SevenNet-l3i5 (machine-learned potential) predicts that Y3Zn2Ga (C2/m) has a G<sub>H</sub> of 22.80 GPa, a Hill-averaged Young's modulus of 61.06 GPa, a second-order elastic constant C<sub>11</sub> of 97.82 GPa, a second-order elastic constant C<sub>12</sub> of 48.08 GPa, a second-order elastic constant C<sub>13</sub> of 43.47 GPa and a second-order elastic constant C<sub>33</sub> of 104.4 GPa.